RbIrSbO6 in P312, on the lattice of RbIrAsO6
functional: DFT (r2SCAN)
D(E) averaged from about 0.2 eV below to about 0.2 eV above E_F: 0.922 states/eV per atom